First-principles data

BEEF-vdW on rescaled rev-vdW-DF2 geometries run on Cl absorbed interstitially just beneath the CoSi(100) surface with Co/Si termination, Cl areal density 1.3 nm⁻², energetically preferred site between 2.15 and 4.3 Å deep (remark: the same calculation in rev-vdW-DF2 missed its lab check on pure metals; metastable, as a structure with a displaced host atom lies over 1 eV lower) finished: energy relative to the Cl adatom = 9.82 eV